Simulation summary

Crystal	Space group	Functional	Result
PbP	R-3m	rev-vdW-DF2	density of states within about 0.2 eV of the Fermi level 0.351 states/eV per atom; mean Fermi velocity 6.115 10⁵ m/s
BiAu3	No. 59	GGA-PBEsol	density of states within about 0.2 eV of the Fermi level 0.418 states/eV per atom